{"formula": "cubic Cu3IrIn8", "sg": "Pm-3m", "case": "at p = 1.5 GPa", "xc": "mTASK", "remark": "doubtful", "average DOS within approximately ±0.4 eV of the Fermi level [states/eV per atom]": 0.359}
{"formula": "trigonal Sr3Ag2Zn2P4", "sg": "P-3m1", "case": "under biaxial strain of -1.2% in the (10-10) plane", "xc": "DFT-PBEsol", "average DOS within approximately ±0.4 eV of the Fermi level [states/eV per atom]": 0.100, "energy difference ΔE with respect to the unstrained lattice [meV per atom]": 2.680, "mean in-plane stress (negative in compression) [GPa]": -1.608}
{"formula": "tetragonal Pd4Mg3Al", "sg": "P4/mmm", "case": "P4/mmm configuration, 50% heteroatomic pairs", "xc": "DFT-HSE06", "average DOS within approximately ±0.4 eV of the Fermi level [states/eV per atom]": 0.279}
{"formula": "rhombohedral As2Ge3S3Te3", "sg": "R3m", "xc": "r2SCAN+SOC", "average DOS within approximately ±0.4 eV of the Fermi level [states/eV per atom]": 0.201}
{"formula": "rhombohedral Ti2WCo6Ni3", "sg": "R3m", "xc": "DFT-HSE06", "average DOS within approximately ±0.4 eV of the Fermi level [states/eV per atom]": 0.459}
{"formula": "rhombohedral Ga7N3As4", "sg": "R3m", "case": "at p = 16 GPa", "xc": "TM", "average DOS within approximately ±0.4 eV of the Fermi level [states/eV per atom]": 0.091}
{"formula": "monoclinic Y4Si5Ge3", "sg": "C2", "xc": "r2SCAN+SOC", "average DOS within approximately ±0.4 eV of the Fermi level [states/eV per atom]": 0.347}
{"formula": "Ru4IrRh3Co6", "sg": "Pm", "xc": "DFT-PBEsol", "average DOS within approximately ±0.4 eV of the Fermi level [states/eV per atom]": 1.232, "spin polarization around the Fermi energy [%]": -22.48, "largest local magnetic moment (spin contribution) [μB]": 1.807}
{"formula": "triclinic C8H8O2Te2", "sg": "P-1", "case": "at p = 6 GPa", "xc": "r2SCAN+D3(BJ)-ATM+SOC", "average DOS within approximately ±0.4 eV of the Fermi level [states/eV per atom]": 0.081}
{"formula": "trigonal Ta3Nb2MoC6", "sg": "P3m1", "xc": "DFT-r2SCAN", "average DOS within approximately ±0.4 eV of the Fermi level [states/eV per atom]": 0.379}
{"formula": "orthorhombic Ba2MnSe4", "sg": "Fmmm", "case": "[100] axis strained uniaxially by -2%", "xc": "DFT-PBEsol", "remark": "not the ground state; doubtful: the average over energy may be far from the value at the Fermi level itself, and can even change the other way", "average DOS within approximately ±0.4 eV of the Fermi level [states/eV per atom]": 0.576}
{"formula": "monoclinic Ta2MoWSi2C6", "sg": "Cm", "case": "under biaxial strain of +2.4% in the (001) plane", "xc": "HISS", "average DOS within approximately ±0.4 eV of the Fermi level [states/eV per atom]": 0.250, "energy difference ΔE with respect to the unstrained lattice [meV per atom]": 16.05, "mean in-plane stress (negative in compression) [GPa]": 8.716}
{"formula": "MgCdB4", "sg": "Fmmm", "xc": "r2SCAN+D4", "average DOS within approximately ±0.4 eV of the Fermi level [states/eV per atom]": 0.211}
{"formula": "trigonal Ni4Cu5Al3", "sg": "P3m1", "xc": "DFT-PBEsol", "average DOS within approximately ±0.4 eV of the Fermi level [states/eV per atom]": 0.468}
{"formula": "trigonal RbRaF6", "sg": "P3", "xc": "DFT-r2SCAN", "remark": "doubtful: the cells may differ in a second way, such as a distortion that only some of them made, so their differences needn't come from the stated change", "average DOS within approximately ±0.4 eV of the Fermi level [states/eV per atom]": 0.374}
{"formula": "ScAuAl", "sg": "P-62c", "xc": "DFT-PBEsol", "average DOS within approximately ±0.4 eV of the Fermi level [states/eV per atom]": 0.454}